Computed values

formula  symmetry  system  method  volume [Å³ per atom]
La2HfRh4Ge3  P-4m2, No. 115  ε_biax = +1% in the (100) plane  MACE-MPA-0 (machine-learned potential)  19.7